Zr2Fe3Si (space group P63/mmc) / r2SCAN meta-GGA / ħω_p (intraband, unscreened): 2.83 eV / smallest principal value of unscreened ħω_p: 2.41 eV / lowest bulk plasmon energy: 18.26 eV / negative of the ratio of the real to the imaginary part of the permittivity at 633 nm: 0.01 / solar absorptivity of the opaque material: 41 % / daylight transmittance of a 10 nm film: 18 %
ScPtAg₂ (space group I4/mmm) / r2SCAN meta-GGA / ħω_p (intraband, unscreened): 4.69 eV / smallest principal value of unscreened ħω_p: 4.09 eV / lowest bulk plasmon energy: 9.97 eV / solar absorptivity of the opaque material: 49 % / daylight transmittance of a 10 nm film: 22 % / width of the photon-energy range with hyperbolic dispersion: 0.00 eV
La2IrTe (space group R-3m) / r2SCAN+rVV10 / ħω_p (intraband, unscreened): 3.65 eV / smallest principal value of unscreened ħω_p: 3.52 eV / lowest bulk plasmon energy: 12.31 eV / solar absorptivity of the opaque material: 61 % / daylight transmittance of a 10 nm film: 36 % / width of the photon-energy range with hyperbolic dispersion: 0.00 eV
Y₂Au₃Sn (space group Pmm2) / r2SCAN meta-GGA / ħω_p (intraband, unscreened): 4.34 eV / smallest principal value of unscreened ħω_p: 3.14 eV / lowest bulk plasmon energy: 12.00 eV / negative of the ratio of the real to the imaginary part of the permittivity at 633 nm: 0.02 / solar absorptivity of the opaque material: 43 % / daylight transmittance of a 10 nm film: 32 %
Sc₂ZrGaN (space group P4/mmm) / r2SCAN meta-GGA / ħω_p (intraband, unscreened): 3.77 eV / smallest principal value of unscreened ħω_p: 3.57 eV / lowest bulk plasmon energy: 8.51 eV / solar absorptivity of the opaque material: 51 % / daylight transmittance of a 10 nm film: 17 % / width of the photon-energy range with hyperbolic dispersion: 0.00 eV
Y₂Ni₅Cu₅ (space group Pmmm) / r2SCAN meta-GGA / ħω_p (intraband, unscreened): 4.08 eV / lowest bulk plasmon energy: 12.76 eV / negative of the ratio of the real to the imaginary part of the permittivity at 633 nm: 0.29 / solar absorptivity of the opaque material: 34 % / daylight transmittance of a 10 nm film: 23 % / width of the photon-energy range with hyperbolic dispersion: 0.00 eV
Y₂InSi (space group P2₁/m) / r2SCAN meta-GGA / ħω_p (intraband, unscreened): 3.23 eV / smallest principal value of unscreened ħω_p: 1.84 eV / lowest bulk plasmon energy: 13.46 eV / solar absorptivity of the opaque material: 54 % / daylight transmittance of a 10 nm film: 32 % / width of the photon-energy range with hyperbolic dispersion: 0.00 eV
LaYSc₂Se₄ (space group P2/m) / r2SCAN meta-GGA / ħω_p (intraband, unscreened): 5.19 eV / smallest principal value of unscreened ħω_p: 5.02 eV / lowest bulk plasmon energy: 16.58 eV / negative of the ratio of the real to the imaginary part of the permittivity at 633 nm: 1.1 / solar absorptivity of the opaque material: 39 % / daylight transmittance of a 10 nm film: 75 %
Cs₄NaU₃O₁₂ (space group Im3̄m) / r2SCAN meta-GGA / ħω_p (intraband, unscreened): 0.66 eV / lowest bulk plasmon energy: 0.68 eV / above-plasmon transparency window width: 0.00 eV / solar absorptivity of the opaque material: 87 % / daylight transmittance of a 10 nm film: 93 % / average imaginary part of the interband relative permittivity (800–2500 nm): 1.2
Ti₂CuZn (space group P4/mmm) / r2SCAN meta-GGA / ħω_p (intraband, unscreened): 2.90 eV / smallest principal value of unscreened ħω_p: 2.08 eV / lowest bulk plasmon energy: 14.65 eV / negative of the ratio of the real to the imaginary part of the permittivity at 633 nm: 0.05 / solar absorptivity of the opaque material: 46 % / daylight transmittance of a 10 nm film: 27 %
LaMg₄Pd₂ (space group P4₂/mnm) / r2SCAN meta-GGA / ħω_p (intraband, unscreened): 4.03 eV / smallest principal value of unscreened ħω_p: 3.54 eV / lowest bulk plasmon energy: 10.44 eV / negative of the ratio of the real to the imaginary part of the permittivity at 633 nm: 0.54 / solar absorptivity of the opaque material: 33 % / daylight transmittance of a 10 nm film: 30 %
Sc5Mg2Ni2Pd (space group P4/mbm) / r2SCAN meta-GGA / ħω_p (intraband, unscreened): 2.70 eV / smallest principal value of unscreened ħω_p: 2.16 eV / lowest bulk plasmon energy: 12.14 eV / negative of the ratio of the real to the imaginary part of the permittivity at 633 nm: 0.39 / solar absorptivity of the opaque material: 40 % / daylight transmittance of a 10 nm film: 32 %